compound; case; method; remark; min. harmonic freq. in the band [cm⁻¹]; ω_harm (highest mode of the band) [cm⁻¹]
(101) surface of α-cristobalite SiO2 with 4.9 Q³ silanols/nm²; band of the umbrella of CH3 bonded to N (2 modes per cell) at the reacting site after the step O-HfCl3* + Me2NNH2 → O-HfCl2(NHNMe2)* + HCl (earlier: HfCl4 binds at O-H and loses Cl as HCl), 1.6 nm² cell; r²SCAN+rVV10; "such values missed their lab check in r2SCAN+rVV10; the product may have lower forms"; 1417; 1448